Simulation summary

r2SCAN gives MgHf5 [P-62m] an atomic volume of 22.0 A^3/atom.

PBEsol predicts that MgHf2N [R-3m] (started as R-3m) has an atomic volume of 16.8 A^3/atom.

r2SCAN predicts that Ir2RhAl4 [R-3m] has an atomic volume of 14.8 A^3/atom.

PET-OMat-S (machine-learned potential) gives CoNiIn12 [I4/mmm] ((110) in-plane biaxial strain of +1.5%) an atomic volume of 24.5 A^3/atom.

r2SCAN gives SrHg2InBi [C2/m] ((010) in-plane biaxial strain of +1%) an atomic volume of 29.7 A^3/atom.

r2SCAN predicts that LiNa2AgO2 [I4/mmm] has an atomic volume of 14.5 A^3/atom.

r2SCAN predicts that Sc2InO [R-3m] has an atomic volume of 16.9 A^3/atom.

PBEsol predicts that Pd2AlSi [P2_1/c] has an atomic volume of 14.8 A^3/atom.

PBEsol predicts that Cu2InSn [Pmmn] (started as P21/m) has an atomic volume of 18.1 A^3/atom.

PBEsol predicts that Ru2CoNiAl4 [P4/mmm] has an atomic volume of 12.4 A^3/atom.

HSE06 gives Mg2Cu3Si-type Mn2Co3Ge ((11-20) in-plane biaxial strain of -0.5%) an atomic volume of 13.3 A^3/atom.

PBEsol gives Sr2Zr3O8 [C2/m] (P = 12 GPa) an atomic volume of 13.8 A^3/atom.

r2SCAN gives Co2Pt4AuCu [P4mm] ((110) in-plane biaxial strain of -3%) an atomic volume of 13.9 A^3/atom.

SevenNet-l3i5 (machine-learned potential) predicts that Mg3Zn3S5Se [P1] has an atomic volume of 22.3 A^3/atom.

PBEsol gives W2Pt3 [P3m1] (P = 12 GPa) an atomic volume of 14.7 A^3/atom.

MACE-MPA-0 (machine-learned potential) predicts that HfAu5Zn4 [P4/mmm] ((001) in-plane biaxial strain of +2%) has an atomic volume of 17.0 A^3/atom.